{"formula": "W3Se2Te4", "sg": "P-6m2", "case": "I_{Se} center, substitution level 1/8", "xc": "MS-B86bl", "remark": "doubtful", "net spin magnetic moment per cell [μ_B]": 0.108, "highest spin moment of any atom [μ_B]": 0.029}
{"formula": "β-Ca3N2", "case": "Bi_{Ca} center, substitution level 1/18", "xc": "r2SCAN+D3(BJ)", "net spin magnetic moment per cell [μ_B]": 1, "highest spin moment of any atom [μ_B]": 0.131}
{"formula": "IrCo6Pt", "sg": "P-6m2", "case": "V_{Co}^{×} center (site 1 of 2), calculated in a cell of 24 atoms", "xc": "HSEsol", "remark": "doubtful: the cells may be in different spin or electronic states, so their differences needn't come from the stated change", "net spin magnetic moment per cell [μ_B]": 38.65}
{"formula": "ScCuZrSe4", "sg": "Imma", "case": "neutral Se vacancy (next to 1 Cu, 2 Sc and 1 Zr), 28-atom cell", "xc": "HSE06", "remark": "doubtful", "net spin magnetic moment per cell [μ_B]": 0.500, "highest spin moment of any atom [μ_B]": 0.087}